Calculated properties

Compound & Space group & System & Functional & Remark & Result \\
\hline
Hf in place of one Si atom 3.5 Å below the Ni-terminated δ-Ni2Si(100) surface & - & axes b < a < c & r2SCAN+rVV10 on rescaled rev-vdW-DF2 geometries & the same calculation in rev-vdW-DF2 missed its lab check on pure metals; the clean slab may be magnetic; metastable, as a structure with a displaced host atom lies lower & ΔE_sub (Hf from Hf(s), Si to Si(s)) 1.17 eV \\
WOF4 + Si2H6 → WO(SiH3)F3 + SiH3F (silylation, gas phase) & - & - & ωB97X-D3(BJ) & - & distance between the newly bonded W and Si atoms in the first product 2.57 Å; W–Si Mayer bond order in the first product (new bond) 0.94; Hirshfeld partial charge on the W atom of the first product 0.81 e; r_Si–F (new bond in product 2) 1.61 Å; Mayer bond index for the Si-F bond formed in the second product 1.06; Hirshfeld atomic charge of Si in the second reaction product 0.43 e \\
MFM capacitor of tetragonal (P4mm) BaTiO3 (001) with its Ir-terminated IrAl(001) top and bottom electrodes shorted & - & 16 cation planes thick, ending in TiO2 below and BaO above, CsCl-type IrAl strained to fit the film, abrupt single-domain model, polarized away from the top interface & r2SCAN+rVV10 & not checked against measurements; the electrode is strained by up to 6.2%; carriers spilled into the film in r2SCAN+rVV10, so barriers and fields reflect a pinned band edge, not the interface & zero-field P⊥ of the film-center structure 33.3 μC/cm²; electric displacement field at the center of the film 33.5 μC/cm² \\
the gas-phase protolysis TaF5 + HN(CH3)2 → Ta(N(CH3)2)F4 + HF & - & - & CCSD(T)//ωB97X-D3(BJ) & the same calculation in ωB97M-V missed its lab check on activation energies; the saddle lies below the separated products; its basis overbinds saddles with such heavy atoms, so the barrier is probably too low & enthalpy barrier at 298 K with respect to the free reactants on the singlet potential energy surface 28.6 kJ/mol \\
clean (110) facet of W & - & reaction Mo(PhEt)2 → C16H19Mo* + H* (by C-H scission; Mo(PhEt)2 = bis(ethylbenzene)molybdenum) at a full inhibitor layer of ethanol (bound by EtOH → C2H5O* + ½ H2; 6.7 per nm²), less one molecule per cell,, 1.48 nm² surface unit cell, gas-phase pressure of 10 Pa & transition-state theory on rev-vdW-DF2//r2SCAN+rVV10 & not checked against measurements; an unconfirmed saddle; assumes that the H is carried off; the inhibitors move aside, over an unknown barrier; the reference layer relaxed to a lower form; with estimated vibrations & log₁₀ of the net reaction rate per surface site (s⁻¹) at 150 °C, side reactions ignored -12.6; log₁₀ of the net reaction rate per surface site (s⁻¹) at 250 °C, side reactions ignored -10.8; log₁₀ of the net reaction rate per surface site (s⁻¹) at 350 °C, side reactions ignored -9.5 \\
glassy InGaZnO4 & - & Ga atom (bonded to 4 O; 2.44 Å from the defect) at interstitial H (charge -1; as a hydroxyl; nearest metals Ga at 2.4 Å, In at 2.5 Å, In at 2.7 Å, In at 2.9 Å and In at 3.1 Å) & r2SCAN & not checked against measurements; a learned potential made the glass; metals trap two of the electrons, and in HSE06 such forms are almost never as stable as charge +1; includes a lasting rearrangement of the glass; without the cell's charged background, about 0.2 eV higher per unit of positive charge; with the core hole its sign may differ & initial-state Ga 1s core-level binding energy shift relative to the Ga average in the defect-free film 0.31 eV; initial-state Ga 1s core-level binding energy shift relative to the same atom in the defect-free structure 0.27 eV \\
single gas-phase pair of neutral Cs and Pb atoms & - & lowest-energy state found, zero impact parameter, as a function of c.m. collision energy & scalar-relativistic MP2 & not checked against measurements & closest-approach distance at 300 eV 1.066 Å; closest-approach distance at 1000 eV 0.796 Å; closest-approach distance at 3000 eV 0.582 Å \\
bare TiN(100) & - & reaction HCOOH → CHO2* + H* (by C-H scission, on the surface's metal atoms), 1.16 nm² cell & rev-vdW-DF2//r2SCAN+rVV10 & not checked against measurements & E(adsorbed products) − E(separated reactants), with the surface annealed -0.32 eV \\
m-zirconium dioxide & - & point defect As_Zr, lowest-energy structure taken separately for each charge & HSE06 & not checked against measurements & CTL (+1/-1) referenced to the valence band edge, cell volume changed hydrostatically by -1.5% 2.483 eV; CTL (+1/-1) referenced to the valence band edge, cell volume changed hydrostatically by +1.5% 2.308 eV; Fermi level above EV at which the stable charge state changes between +1 and -1, with -2% biaxial strain in the (001) plane 2.791 eV; Fermi level above EV at which the stable charge state changes between +1 and -1, with +2% biaxial strain in the (001) plane 2.113 eV; (+1/-1) charge transition level above the VBM at -1% strain under uniaxial stress along [100] 2.458 eV; (+1/-1) charge transition level above the VBM at +1% strain under uniaxial stress along [100] 2.307 eV \\
clean strained-Ge (001) surface (2×1, +1.5% in-plane strain) & - & reaction Ge2H6(g) → GeH3* + GeH3* (dissociative adsorption; the two halves go to the two atoms of one dimer) at whichever two nearby dimer atoms give the lowest path (bare Ge and bare Ge), surface supercell of 2.64 nm² & RPBE//r2SCAN+rVV10 & r2SCAN+rVV10 missed its lab check on barriers; a lower path may exist & activation energy from the adsorbed state 0.83 eV; saddle-point energy relative to the separated reactants 1.03 eV; energy barrier of the reverse step 2.10 eV; overall activation energy, largest rise from any state to a later one 1.03 eV \\
electron-induced dipolar dissociation of gaseous C2F6 into F⁻ and C2F5⁺ & - & parent molecule: hexafluoroethane & ωB97M-V//ωB97X-D3(BJ) & not checked against measurements & minimum energy thermochemically required for the reaction at 0 K 11.18 eV \\
the reaction N2H4* → NH2NH* + H* on Rh(111) precovered with 1.9 acac per nm² & - & 1.57 nm² cell, acac: acetylacetonate & harmonic transition-state theory on r2SCAN+rVV10//rev-vdW-DF2 & the same calculation in rev-vdW-DF2 missed its lab check on clean surfaces' barriers; the barrier may be too high, as the path starts above the reactants' lowest state; the slab's lower magnetic state isn't used & log10 kf(200 °C) in s⁻¹ 1.2; log10 kf(300 °C) in s⁻¹ 3.4; log10 kf(400 °C) in s⁻¹ 5.0; log10 of the reverse rate constant in s⁻¹ at 300 °C, per site at unit coverages 3.1 \\
uncovered (0001) face of ruthenium & - & surface Ru atom (bonded to 9 Ru, and to Cl and Ta of the adsorbate; level with the adsorbate-free surface's top heavy atom) beside the adsorbed product of the step TaCl5 → TaCl4* + Cl*, adsorbed at an areal density of 0.99/nm² & r2SCAN on r2SCAN+rVV10 geometries & the product may have lower forms & Bader charge on Ru in the ground state 0.02 e; Bader charge on Ru in the core-hole state, including the charge of the hole -0.26 e \\
SiO2 on fully relaxed (001) Si0.5Ge0.5 & - & Si atom (bonded to 4 O at 1.61 to 1.63 Å; 5.7 Å into the amorphous SiO2 from the interface) in a stack & r2SCAN ΔSCF on HSE06 geometries & atoms' shifts narrowly missed their lab check; one small model of the interface; the alloy is an ordered stand-in; the frozen core made Si's shifts 12% too large in test molecules; includes this model's interface dipole & EB − ⟨EB⟩ for Si 2p (average taken inside the Si0.5Ge0.5) 4.49 eV \\
clean (110) facet of Mo & - & MoCl5 adsorbed on a full inhibitor layer of hexanethiol (bound by HexSH → C6H13* + S* + ½ H2; 2.6 per nm²), supercell area of 1.54 nm² & transition-state theory on rev-vdW-DF2//r2SCAN+rVV10 & not checked against measurements; the adsorbed precursor is ionized, so this holds only at about one per cell; with estimated vibrations & kB T² d ln k_des/dT for molecular desorption at 400 °C 1.44 eV; log10 of the first-order rate constant for molecular desorption in s⁻¹ at 250 °C 2.9; log10 of the first-order rate constant for molecular desorption in s⁻¹ at 400 °C 6.0; log10 of the first-order rate constant for molecular desorption in s⁻¹ at 550 °C 8.0 \\
the aqueous conversion of [Cu(C5H8NO2)(H2O)] (distorted T-shaped, singlet, ligand bound by 1 amine N and 1 carboxyl O) to [Cu(C5H8NO2)(H2O)3] (seesaw, singlet, ligand bound by 1 amine N) & - & balanced by liquid water; ligand, in any protonation state: L-prolinate & PBE0-D3(BJ)/SMD//B3LYP-D4 with no outer waters & not checked against measurements & standard free energy change ΔG° at 25 °C 30.7 kJ/mol \\
O vacancy with added N near the amorphous Al2O3/amorphous In3GaZn2O8 interface & - & depth in a-Al2O3 = 0.4 Å, relative to interface 2 & r2SCAN & one site in one model; a nearby site is lower; a lower state of another sort isn't counted; includes a wider rearrangement of the stack; a lower structure may be missing; not checked against measurements & detachment energy of nitrogen as a free atom, with the charge state staying at +2 2.71 eV; N binding energy with EF at the valence band edge of a-In3GaZn2O8 (free-atom reference, positive = bound) 4.02 eV; nitrogen binding energy (positive when bound, relative to the free atom) for a midgap Fermi level in amorphous In3GaZn2O8 2.84 eV; nitrogen binding energy (positive when bound, relative to the free atom) for EF at the bottom of the conduction band of amorphous In3GaZn2O8 3.69 eV \\
the gas-phase reaction WCl5(thf) → WCl5 + THF & - & thf: tetrahydrofuran & PBE0-D3(BJ) & - & W-O bond distance to the departing ligand in the reactant complex 2.141 Å; Wiberg-Mayer bond order to the leaving group (total) 0.38; relaxed force constant of the bond that breaks 133 N/m; net charge on the dissociating ligand in the undissociated reactant from Bader analysis 0.13 e; unrelaxed electronic dissociation energy 174 kJ/mol \\
LuCd2 & #191 & - & LAK & not checked against measurements; the lattice has imaginary phonons at 295 K in one or more functionals & Sharvin conductance per unit area through the (0001) plane 0.820 ×10¹⁵ S/m²; Sharvin conductance per unit area through the (10-10) plane 0.588 ×10¹⁵ S/m²; Sharvin conductance per unit area through the (11-20) plane 0.606 ×10¹⁵ S/m²; Sharvin conductance per unit area through the (10-11) plane 0.790 ×10¹⁵ S/m²; ballistic conductance per area, mean over all planes 0.706 ×10¹⁵ S/m² \\
extra C atom at an interstitial site in an Ru(0001)/a-HfO2/Ru(0001) sandwich & - & interface 1, 1.0 Å from the electrode's surface plane, 10.5×10¹³ /cm² & r2SCAN & one site in one model & Bader electrons gained by the electrode from the defect -0.70; C–Ru bond length, the shortest bond of the C atom 1.9 Å; net Bader charge of the C atom -0.83 e \\
Pt single atom on pristine GaS monolayer, free-standing & - & - & HSE06+rVV10 on r2SCAN+rVV10 geometries & not checked against measurements & penetration barrier through the sheet from the most stable site 2.68 eV \\
SiH3 on CsCl-type RuSi(110) terminated by both Ru and Si & - & - & optB88-vdW//rev-vdW-DF2 & the same calculation in rev-vdW-DF2 missed its lab check & ΔE_form (ref. SiH4(g) and H2(g)) -1.20 eV \\
interface model 4 of SiO2 on Si(001) & - & Si dangling bond (backed by three Si, a model of the Pb1 centre) near the interface, 0.8 Å from interface 2 on the Si side & r2SCAN & one site in one model; shallow levels aren't counted & equilibrium charge state for any Fermi level position in the Si gap 0.00 e \\
one Pb atom on suspended single-layer 1H-TaS2 containing one Ta vacancy & - & - & RPBE on rev-vdW-DF2 geometries & not checked against measurements & ΔE‡ for passage through the sheet, relative to the landing site 1.13 eV \\
polar orthorhombic (Pca21) HfO2 with La on 6.25% of the cation sites, Gd on 6.25% of the cation sites and compensating vacancies on 3.12% of the O sites & - & stress-free, one quasi-random Hf28La2Gd2O62 cell & HSE06 on r2SCAN+rVV10 geometries & not checked against measurements; 4f levels left out & calculated electronic band gap (counting any defect levels) 5.44 eV \\
zircon-type hafnium silicate & - & point defect Ge_Hf, charge -1, spin 1/2, about C2v symmetry, nucleus: O with 1 Si at 1.63 Å, 1 Ge at 2.07 Å and 1 Hf at 2.23 Å, 2.07 Å from the atom with the most spin, mean of 2 alike & PBEsol on HSE06 geometries & this charge is never the stable one & isotropic hyperfine interaction with the oxygen-17 nucleus -91.4 MHz; anisotropic ¹⁷O hyperfine coupling constant b (A∥ = a + 2b) -12.4 MHz; atomic spin population (Voronoi partitioning) 0.084 electrons \\
clean (111) facet of Cu & - & reaction Hf(NMe2)4 → Hf(NMe2)3* + NMe2* (Hf(NMe2)4 = tetrakis(dimethylamido)hafnium) at a full inhibitor layer of pyridine (bound by pyridine → C5H4N* + ½ H2; 4.7 per nm²), supercell area of 1.48 nm² & rev-vdW-DF2//r2SCAN+rVV10 & not checked against measurements; from a constrained structure, not a true saddle; the inhibitors move aside, over an unknown barrier & ETS − E(separated reactants) 3.80 eV; activation barrier from the adsorbed state 4.35 eV \\
cleavage of the CrO2F–F bond in gas-phase CrO2F2 & - & - & B2GP-PLYP-D3(BJ)//ωB97X-D3(BJ) & not checked against measurements; the double hybrid and the other functionals disagree; spin-contaminated & BDE(0 K) 7.36 eV \\
the gas-phase reaction GaH2(iBu) → GaH + isobutane & - & - & r2SCAN-D4//PBE0-D3(BJ) & not checked against measurements & 298 K reaction enthalpy 58.2 kJ/mol \\
otherwise clean 2×1-reconstructed Si(001) with one C atom at the closest like top site that shares no bond with the site & - & reaction SiH2Cl* → SiH2* + Cl* (decomposition of an adsorbed fragment; the group's Cl moves to a surface Si atom that is three or more bonds from its site, and its Si atom bonds to a surface Si atom that is two bonds from its site) at the two atoms of one dimer (Si-SiH2Cl and Si-Cl), surface supercell of 2.36 nm² & r2SCAN+rVV10 & not checked against measurements & reaction energy for forming the product at the most favourable site found -0.84 eV \\
WOF4 & I4 & - & RPBE//rev-vdW-DF2 & not checked against measurements; has imaginary modes & formation free energy at 200 °C, harmonic approximation, from elemental solid W plus O2 and F2 gases at 1 and 1 bar respectively -2.193 eV atom⁻¹; formation free energy at 300 °C, harmonic approximation, from elemental solid W plus O2 and F2 gases at 1 and 1 bar respectively -2.128 eV atom⁻¹; formation free energy at 400 °C, harmonic approximation, from elemental solid W plus O2 and F2 gases at 1 and 1 bar respectively -2.065 eV atom⁻¹ \\
otherwise bare Si(001)-2×1 surface with rebonded SB-type steps & - & reaction H* + H* → H2(g) (recombinative desorption) at the two atoms of the upper terrace's last dimer (Si-H and Si-H), surface supercell of 4.73 nm² & rev-vdW-DF2//r2SCAN+rVV10 & not checked against measurements; the steps were kept buckled, though a level form with spins is lower in some methods & ΔE(ads. products), pre-desorption reaction energy 1.67 eV \\